Within a dielectric-dependent hybrid+SOC, the SrHfO$_{3}$/SrZr$_{0.75}$Sn$_{0.25}$O$_{3}$ heterojunction, (001) orientation, at the in-plane lattice constant of KTa$_{0.75}$Sb$_{0.25}$O$_{3}$ (remark: this method failed a lab check: barrier for electrons) is found to have an electron barrier from the first layer into the second of 0.0134 eV.
In0.25Ga0.75As0.875Sb0.125/In0.375Al0.5Ga0.125As on In0.25Al0.75As(001) was studied in HSE06+SOC, where its electron barrier from the first layer into the second equals 0.378 eV, its hole barrier from the first layer into the second equals 0.428 eV, its calculated first layer's gap equals 0.720 eV and its calculated second layer's gap equals 1.53 eV.
the InGaAs (In fraction 0.9375)/InGaAs (In fraction 0.6875) heterojunction, (001) orientation, at the in-plane lattice constant of InAs was studied in HSE06+SOC, where its electron barrier from the first layer into the second equals 0.0153 eV, its hole barrier from the first layer into the second equals -0.0871 eV, its calculated first layer's gap equals 0.277 eV and its calculated second layer's gap equals 0.205 eV.
Within HSE06+SOC, the InAlP (In fraction 0.0625)/GaP heterojunction, (001) orientation, at the in-plane lattice constant of Al$_{0.5625}$Ga$_{0.4375}$P is found to have an electron barrier from the first layer into the second of 0.523 eV, a hole barrier from the first layer into the second of -0.523 eV, a calculated first layer's gap of 2.18 eV and a calculated second layer's gap of 2.18 eV.